Calculated properties

When an O atom (bonded to 1 In, 1 Ga and 1 Zn; 3.07 Å from the defect) at interstitial H (charge -1; as H on metal; nearest metals Zn at 1.6 Å, Zn at 1.8 Å, In at 2.6 Å, Ga at 3.1 Å and Ga at 3.4 Å) in amorphous phase of In-Ga-Zn-O with 2:3:1 cation stoichiometry is calculated with r²SCAN (remark: such values missed their lab check; a learned potential made the glass; usually not the lowest form at this charge; includes a lasting rearrangement of the glass), the ¹⁷O quadrupolar coupling constant C_Q is 4.14 MHz and the EFG tensor asymmetry is 0.26.